Simulation summary

formula & space group & system & method & remark & result \\
\hline
the gas-phase dissociation Hf(OMe)4(CO)⁻ → Hf(OMe)3(CO) + OCH3⁻ & - & - & ωB97M-V//ωB97X-D3(BJ) & not checked against measurements & dissociation energy at 0 K 3.38 eV \\
a-InGaO (In:Ga = 1:2) & - & O atom (bonded to 3 Ga at 1.82 to 1.89 Å), undefected host, quenched structure no. 1 & HSE06 on r2SCAN geometries & such values missed their lab check; a learned potential made the glass & ¹⁷O quadrupole coupling C_Q (eQV_zz/h) 5.14 MHz \\
polar orthorhombic (Pca21) ZrO$_{2}$ & - & (101) film, equibiaxial strain -1%, single domain, long axis labelled 1, polarization axis labelled 3 with its sense taken from the fluorite parent & PBEsol & not checked against measurements & effective thin-film piezoelectric coefficient d$_{33}$,f (substrate-clamped, along the surface normal) -4.90 pm/V \\
amorphous In-Ga-Zn oxide (In:Ga:Zn = 1:1:2) & - & In atom (neighbours O at 2.02, 2.03, 2.09 and 2.13 Å; nearest metal Zn at 3.19 Å; 5.48 Å from the defect) at an O vacancy holding one H (charge 0; as H on metal; the missing O was bonded to 1 Ga and 3 Zn; nearest metals Zn at 1.8 Å, Ga at 1.8 Å, Zn at 2.9 Å, Zn at 3.4 Å and Zn at 3.4 Å) & LAK on r2SCAN geometries & not checked against measurements; a learned potential made the glass; the isotropic part lacks core polarization; this form is never the stable one in HSE06 & isotropic hyperfine parameter a for In-115 38.4 MHz; smallest-magnitude principal value of the ¹¹⁵In hyperfine tensor 36.4 MHz; ¹¹⁵In hyperfine coupling tensor principal component (intermediate in magnitude) 36.7 MHz; largest-magnitude principal value of the ¹¹⁵In hyperfine tensor 42.1 MHz \\
B-O$_{5}$Ta$_{2}$ & - & rhenium on the tantalum site, under the most favourable growth conditions for the dopant, Δμ_Re = -0.71 eV and Δμ_Ta = -5.53 eV relative to the elemental phases & r2SCAN with HSE06 band edges & not checked against measurements & defect formation energy at the valence band maximum (q = +2) -4.53 eV; defect formation energy at the valence band maximum (q = +1) -2.09 eV; defect formation energy at the valence band maximum (q = 0) 0.70 eV; defect formation energy at the valence band maximum (q = -1) 3.74 eV; defect formation energy at the valence band maximum (q = -2) 7.95 eV; defect formation energy at the valence band maximum (q = -3) 12.34 eV \\
α-quartz SiO2 & P3221 & F on O's site next to a vacancy of Si, in its lowest form at each charge & HSE06 & not checked against measurements & relaxation volume in charge state 0 0.4 Å³ \\
substitutional Mn on the Mo site at the (112)[1-10] symmetric tilt grain boundary of C11b MoSi$_{2}$ & - & boundary loaded with 1.22 solute atoms per nm² & LDA & the functionals differ on the solute's moment & manganese solute magnetic moment 0.00 μB \\
amorphous InGaZnO4 (cooled at 270 K/ps) & - & Zn atom (with a share of the trapped electrons; neighbours O at 1.91, 1.94 and 1.94 Å; nearest metal Zn at 2.42 Å; 3.64 Å from the defect) at interstitial H (charge -1; as a hydroxyl; nearest metals In at 2.7 Å, In at 2.8 Å, Ga at 3.2 Å, In at 3.5 Å and Zn at 3.5 Å) & r2SCAN & such values missed their lab check; a learned potential made the glass; it may ionize in a larger cell; metals trap two of the electrons, and in HSE06 such forms are almost never as stable as charge +1; the sign means little, as η is near 1 & ⁶⁷Zn quadrupolar coupling constant C_Q 10.4 MHz; quadrupolar asymmetry parameter η$_{Q}$ 0.83 \\
wurtzite-type Al$_{0.67}$Sc$_{0.33}$N doped with calcium on 4.17% of the cation sites and oxygen on 4.17% of the anion sites & - & fully relaxed, single Al$_{30}$Sc$_{16}$Ca$_{2}$N$_{46}$O$_{2}$ SQS & r2SCAN+rVV10 & - & Bader charge of Al (average) 2.49 e; Bader charge of Sc (average) 1.89 e; Bader charge of Ca (average) 1.45 e; Bader charge of N (average) -2.28 e; Bader charge of O (average) -1.48 e \\
bare TiN(100) compared with a-Si$_{3}$N$_{4}$ terminated by 4.3 NH$_{2}$ and 4.3 NH groups per nm² & - & initial uptake of RuO4 after the inhibitor pyrrole (100 Pa; a full layer wherever it stays), gas-phase precursor at a pressure of 10 Pa & transition-state theory on rev-vdW-DF2//r2SCAN+rVV10 (no better than guessing on published processes) & this method missed its lab check on sticking probabilities; first steps on ideal surfaces, not a film's selectivity; one patch of a glass that a learned potential made; the slab has a lower form; this approach missed its lab check on selectivity; uptake on Si3N4 is rough; uptake on TiN(100) may be too high & log10 of the uptake rate on TiN(100) over that on Si$_{3}$N$_{4}$ at 150 °C 9.5; log10 of the uptake rate on TiN(100) over that on Si$_{3}$N$_{4}$ at 250 °C 9.0 \\
tetragonal (P42/nmc) Hf0.5Zr0.5O2 with La on 12.5% of the cation sites and Ta on 12.5% of the cation sites & - & stress-free, one quasi-random Hf12Zr12La4Ta4O64 cell & PBEsol & not checked against measurements; the tetragonal cell is distorted, and is tetragonal only on average & pseudocubic lattice parameter, shortest axis 5.150 Å; intermediate pseudocubic lattice parameter 5.164 Å; largest of the three pseudocubic cell lengths 5.190 Å \\
Ca$_{7}$Ni$_{4}$Sn$_{13}$ & P4/m, No. 83 & structure optimized with r2SCAN & LAK & - & (ρ₀λ)_a, constant mean free path 50.2 ×10⁻¹⁶ Ω m²; (ρ₀λ)_c, constant mean free path 15.8 ×10⁻¹⁶ Ω m²; resistivity scaling figure of merit ρλ (constant-λ approximation, from orientation-averaged σ) 29.1 ×10⁻¹⁶ Ω m² \\
Pd & Fm-3m, No. 225 & chlorine interstitial, Cl absorbed from Cl$_{2}$ gas into its preferred site, coordinated to 6 Pd & RPBE on rescaled r2SCAN geometries & not checked against measurements; run without spin, though r2SCAN would give the crystal moments & solution energy without ZPE correction 3.36 eV; ZPE-corrected solution energy (ZPE from r2SCAN) 3.41 eV \\
interfacial C at coincident Mo(110)/TiN(001) & - & area per solute 0.84 nm², supercell with 12:10 surface cells, rotation angle 26.2°, in-plane strains in TiN of -1.9% and -4.1% & PBEsol & the same calculation in r2SCAN missed its lab check; an idealized interface, with no sites tried inside the TiN; the fracture surfaces are metastable & Rice-Wang change in work of separation per solute atom, solute on the TiN fracture surface (negative if embrittling) 3.74 eV \\
a-InZnO (In:Zn = 1:1) & - & O atom (bonded to 2 In and 2 Zn; 3.06 Å from the defect) at an O vacancy (charge 0; the missing O was bonded to 3 In; nearest metals In at 1.8 Å, In at 1.9 Å, In at 2.7 Å, Zn at 3.0 Å and Zn at 3.3 Å) & HSE06 on r2SCAN geometries & such values missed their lab check; a learned potential made the glass & ¹⁷O quadrupole coupling C_Q (eQV_zz/h) 3.11 MHz \\
rock-salt MgO & - & boron on the magnesium site paired with the hydrogen interstitial, charge 0, C3v symmetry, local vibrational mode: the 4th highest of 4, 2-fold degenerate & r2SCAN & - & mode kinetic energy fraction on the defect B 0.54; proportion of the vibrational mode's kinetic energy carried by an O neighbour 1.56 Å away from the B of the defect (greatest share of 3 such neighbours) 0.06; kinetic energy distribution (KED) fraction for the 2nd most contributing of 3 O atoms located 1.56 Å from the defect B 0.06; kinetic energy distribution (KED) fraction for the 3rd most contributing of 3 O atoms located 1.56 Å from the defect B 0.06 \\
non-crystalline In–Ga–Zn oxide with [In]:[Ga]:[Zn] = 5:1:3 & - & In atom (bonded to 4 O and 1 H; to 5 O without the defect; 2.03 Å from the defect) at interstitial H (charge -1; as H on metal; nearest metals In at 2.0 Å, In at 2.0 Å, Zn at 2.4 Å, Zn at 2.8 Å and In at 3.6 Å) & r2SCAN & such values missed their lab check, which had only other elements; a learned potential made the glass; usually not the lowest form at this charge & ¹¹⁵In NQCC (C_Q) -161 MHz; quadrupolar asymmetry parameter η$_{Q}$ 0.70 \\
Al$_{2}$Pd & Fm-3m, No. 225 & structure optimized with r2SCAN & r2SCAN with spin–orbit coupling & - & average Fermi velocity 11.6 ×10⁵ m/s \\
reactant complex of the gas-phase ligand exchange Rh(cod)Cp + AlH3 → RhH(cod) + AlH2Cp & - & singlet; cod: 1,5-cyclooctadiene & PBE0-D3(BJ)//ωB97X-D3(BJ) & not checked against measurements & H(298 K) − ΣH(free reactants, 298 K) -55.2 kJ mol⁻¹ \\
IrAl & Pm-3m & randomly placed Cu atoms on Al sites, 2.8 per 100 lattice sites, or 6% of the Al sites & LDA on PBEsol geometries & - & density of states at the Fermi level 0.17 states/(eV atom) \\
gas-phase dissociation 2-C5F8 → C2F5 + CF3CC & - & parent molecule: octafluoro-2-pentyne & PBE0-D3(BJ)//ωB97X-D3(BJ) & not checked against measurements & bond dissociation energy at 0 K 5.15 eV \\
amorphous WO$_{3}$ slab with a surface OH density of 4.1 per nm², modeling the native oxide on tungsten & - & bis(ethylcyclopentadienyl)ruthenium adsorbed on a full inhibitor layer of butylphosphonic acid (bound by BuPO3H2 + OH* → PC4H10O3* + H2O; 1.4 per nm²), 10 Pa gas pressure, 1.46 nm² cell & transition-state theory on optB88-vdW//r2SCAN+rVV10 & not checked against measurements; its electronic state is in doubt; one patch of a glass that a learned potential made; with estimated vibrations & lg θ$_{eq}$ for molecular adsorption at 250 °C, with no reactions considered -2.3 \\
Si$_{27}$C$_{18}$O$_{45}$H$_{54}$ supercell representing low-k OSG (SiCOH) with 2 terminal methyls per 3 Si & - & one CO2 molecule, min.-energy site, 1 cell, d(center–nearest atom) = 2.53 Å in pristine glass, min. contact d(O···H) = 2.45 Å & r2SCAN on r2SCAN+rVV10 geometries & not checked against measurements; the glass is a bond-switching model & energy of solution from the gas phase (negative if energetically favourable) -0.10 eV \\
the transition state of the gas-phase oxidative addition Ru(dmbd)(CO)2 + H2 → RuH2(dmbd)(CO)2 & - & singlet path, step 2 of 2; dmbd: 2,3-dimethylbutadiene & ωB97X-D3(BJ) & - & magnitude of the imaginary vibrational frequency 58 1/cm; Hirshfeld charge of the first reactant fragment 0.12 e \\
Mo on an inner site of N in free-standing monolayer MoSi2N4 & - & - & rev-vdW-DF2 & such values missed their lab check & trap level E$_{t}$ − E$_{v}$ (−2/−1) 2.84 eV; trap depth E$_{c}$ − E$_{t}$ (−2/−1) -1.07 eV; ε(-1/-2) vs. vacuum -2.74 eV \\
amorphous In-Ga-Zn oxide (In:Ga:Zn = 3:1:2) & - & O atom (bonded to 3 In; 3.13 Å from the defect) at an O vacancy holding two H (charge 0; as two H on metals; the missing O was bonded to 2 In, 1 Ga and 1 Zn; nearest metals In at 2.1 Å, In at 2.1 Å, Ga at 2.3 Å, Zn at 2.8 Å and Ga at 3.3 Å) & LAK on r2SCAN geometries & such values missed their lab check; a learned potential made the glass; includes a lasting rearrangement of the glass & ¹⁷O quadrupole coupling C_Q (eQV_zz/h) 3.59 MHz \\
gas-phase reaction [ZnHBr]2 → 2 ZnHBr & - & - & a collision-limit estimate on PBE0-D3(BJ) & not checked against measurements & log10(k∞,max/s⁻¹) at 200 °C 8.4; log10(k∞,max/s⁻¹) at 300 °C 9.8; log10(k∞,max/s⁻¹) at 400 °C 10.8 \\
C at the Σ5 (210)[001] symmetric tilt grain boundary in bcc Mo & - & interstitial, 1.13 solute atoms per nm² & r2SCAN + Landauer transport & this method missed its lab check on pure metals' clean boundaries; may not be converged & Δγ$_{GB}$ (specific resistance change from the clean GB) -0.010 fΩ m²; RA product 0.936 fΩ m²; mean probability of electron backscattering at the interface 53.1 %; Landauer conductance per unit cross-sectional area 0.5678 ×10¹⁵ S/m² \\
the gas-phase dissociative ionization e⁻ + InMe(AsH3) → InMe + AsH3⁺ + 2 e⁻ & - & - & B2GP-PLYP-D3(BJ)//ωB97X-D3(BJ) & not checked against measurements & thermodynamic energy threshold E$_{thr}$ at 0 K 9.82 eV \\
an isolated pair of neutral Mn and Se atoms & - & lowest electronic state found, relative to the separate atoms & scalar-relativistic PBE0 & not checked against measurements & interaction energy at a separation of 0.6 Å 768.8 eV; interaction energy at a separation of 0.7 Å 461.9 eV; interaction energy at a separation of 0.8 Å 282.3 eV; interaction energy at a separation of 0.9 Å 173.0 eV; interaction energy at a separation of 1 Å 107.2 eV; interaction energy at a separation of 1.1 Å 67.57 eV \\
TiSi2 & Cmcm & jump of one host Si atom into a neighboring Si vacancy, 2.51 Å jump with fractional vector 0.5, 0, 0.5, from the 4c Si site whose nearest neighbor is Si at 2.51 Å to an equivalent one & r2SCAN & not checked against measurements & activation barrier for the jump 0.63 eV \\
clean InN(10-10) & - & reaction NH3(g) → NH2* + H* (dissociative adsorption; NH2 goes to the In atom and H to the N atom) at two bonded surface atoms (bare In and bare N), 1.61 nm² cell & r2SCAN+rVV10 & - & Bader partial charge of the reacting indium atom at the transition state 1.57 e; Bader partial charge of the reacting hydrogen atom at the transition state 0.49 e \\